Calculated properties

Calculations on HCO adsorbed on Ir(111) precovered with 1.9 (Cp) per nm² (1.61 nm² cell) with optB88-vdW//rev-vdW-DF2 (remark: the same calculation in rev-vdW-DF2 missed its lab check on clean surfaces; the layer has a lower arrangement that the search missed; the clean surface's cell may differ in width) yield a change in adsorption energy relative to the clean surface (positive = weaker binding) of 0.09 eV.
Calculations on NH2 adsorbed on Mo(110) precovered with 1.1 PhMe per nm² (1.75 nm² cell) with r²SCAN+rVV10//rev-vdW-DF2 (remark: the same calculation in rev-vdW-DF2 missed its lab check on clean surfaces; the clean surface's cell may differ in width) yield a change in adsorption energy relative to the clean surface (positive = weaker binding) of 0.09 eV.
Calculations on H adsorbed as a single atom on Ru(0001) carrying 3.1 CH3C(NCH3)2 fragments/nm² (1.59 nm² cell, Me-amd: N,N'-dimethylacetamidinate) with optB88-vdW//rev-vdW-DF2 (remark: the same calculation in rev-vdW-DF2 missed its lab check on clean surfaces; the clean surface's cell may differ in width) yield a change in adsorption energy relative to the clean surface (positive = weaker binding) of 0.04 eV.